Computed values

## clean c-TaN(100) with a distorted structure, surface Ta atom (bonded to 5 N, and to F and Mo of the adsorbate; 0.2 Å below the adsorbate-free surface's top heavy atom) beside reacted MoF6 (split into F5Mo (on N and Ta) and F (on Ta)), surface coverage 0.65 nm⁻²
RPBE ΔSCF on r2SCAN+rVV10 geometries results
remark: its lab check passed, but had no case like this; the thin slab distorts; the surface is metastable, as it has a lower form; the slab is probably too thin, so it may be 0.4 eV off; its calibration, in a metal, may not carry over; other products may be lower
Ta 4f7/2 binding energy (referenced to the Fermi level, calibrated to one measured line): 24.19 eV